ωB97M-V/SMD//B3LYP-D4 run on cleavage of the Si–O bond by aqueous HF2⁻ in the Si(OH)F2-OSiH3 cluster model of SiO2, with 4 extra explicit water molecules and 1 M etchant, via an associative route (remark: this method missed its lab check) finished: largest free energy barrier at 25 °C measured from the reactants or any preceding on- or off-pathway minimum = 32.8 kJ mol⁻¹, common logarithm of the transition-state theory (TST) rate per bond per second in 1 molar etchant at 25 °C = 7.1